First-principles data

Crystal, System, Functional, Remark, Xenon partial charge from Bader analysis [e], Maximum displacement magnitude among the glass matrix atoms [Å], Distortion energy of the glass matrix [eV]
amorphous GeSe2, "one Xe atom, at one cell's lowest site, centred 1.84 Å from the nearest atom of the undisturbed glass, closest contact Xe to Se 3.60 Å, at rest", r²SCAN+rVV10, a learned potential made the glass; counted from a lower form of the glass, 0.01, 2.22, 0.09
"H-containing amorphous SiBCN (8 at.% H, simulated as Si28B24N54C8H10)", "one Xe atom, at one cell's bottleneck, in a ring of 8 Si, 3 B and 11 N atoms, centred 1.71 Å from the nearest atom of the undisturbed glass, closest contact Xe to H 2.51 Å, at the transition state", r²SCAN+rVV10, the glass is a bond-switching model, 0.04, 1.24, 1.43